Crystal	System	Functional	Remark	Adsorption energy before reaction (negative if bound) [eV]
α-cristobalite SiO2(101) with 4.9 single silanols per nm²	reaction O-AlMe2* + MeNH2 → O-AlMe(NHMe)* + CH4 (co-reactant's ligand exchange; following O-H* + AlMe3 → O-AlMe2* + CH4; the grafted Al is bonded to one O and one OH of the surface), 1.63 nm² cell	rev-vdW-DF2//r²SCAN+rVV10	not checked against measurements; includes a rearrangement of the surface	-1.14